Computed values

According to r2SCAN, BN [P-6m2] (-1.5% biaxial strain in the (0001) plane) has a CBM effective mass of 0.75 m_e.

According to PBEsol, CaCN2 [R-3m] has a CBM effective mass of 0.60 m_e.

According to r²SCAN+rVV10, orthorhombic HAlO₂ [Pmn2₁] has a CBM effective mass of 0.40 m_e.

At the r2SCAN level, cubic Pb₂MgWO₆ [Fm3̄m] shows a CBM effective mass of 1.02 m_e.